Computed values

InAl2P3 (Imm2) was studied in DFT-PBEsol (remark: without LO-TO splitting), where its top zone-centre optical mode equals 438 1/cm.